monoclinic ZrW2O8 (zirconium tungstate) (#12) / r2SCAN, of the electrons alone, at long wavelengths (remark: relaxed again to a c axis 8% longer than its try's) / optical anisotropy Δn 0.172 / real part of the refractive index 1.940
monoclinic ThSiO4 (thorium silicate) (#14) / r2SCAN, of the electrons alone, at long wavelengths / optical anisotropy Δn 0.017 / real part of the refractive index 1.946 [experimental value: refractive index = 1.9 (huttonite (monazite type), single crystal, at 589 nm, mean index, natural mineral)]